[PET-MAD-S 1.6 (machine-learned potential)] HfP2S6 (Fdd2, #43): volume = 27.5 Å³/atom
[PET-MAD-S 1.6+D3(BJ) (machine-learned potential)] GeSi4C5 (P3m1), +1% biaxial strain in the (0001) plane: volume = 10.7 Å³/atom